Calculated properties

triclinic Ba5As2 [P-1], neutral arsenic-site vacancy (V_As), As-rich case, periodic cell with 28 atoms / HSE06 (remark: doubtful: it includes the strain energy of another functional's geometry) / defect formation energy: 3.40 eV
monoclinic Ge4Si [Cm], neutral germanium-site vacancy (V_Ge) (site 2 of 8), Ge-rich case, periodic cell with 50 atoms / HSE06 (remark: doubtful: it includes the strain energy of another functional's geometry) / defect formation energy: 3.47 eV
monoclinic Pb7S5SeTe [Cm], neutral lead-site vacancy (V_Pb) (site 4 of 7), 42 atoms per supercell, pure elements as reference / optPBE-vdW (remark: doubtful: it includes the strain energy of another functional's geometry) / defect formation energy: 2.29 eV
TiAu2Ga [P4/mmm], neutral Ga-on-Au antisite, 32-atom cell, from the pure elements / r²SCAN (remark: doubtful: it includes the strain energy of another functional's geometry) / defect formation energy: 0.38 eV
In3GaN4 [P-4m2], neutral In vacancy (site 1 of 2), 32-atom cell, from the pure elements / PET-OMat-S (machine-learned potential) / defect formation energy: 5.71 eV
YPt2Al3 [P-3m1], neutral N interstitial, 54-atom cell, from the pure elements / PBEsol / defect formation energy: -1.30 eV
CaY2Te3 [P-3m1], neutral Y interstitial, 24-atom cell, from the pure elements / PBEsol / defect formation energy: 4.11 eV
monoclinic Sc4SSe5 [C2/m], neutral scandium-site vacancy (V_Sc) (next to 1 S and 5 Se), 30 atoms per supercell, pure elements as reference / HSE06 (remark: doubtful: it includes the strain energy of another functional's geometry) / defect formation energy: 6.38 eV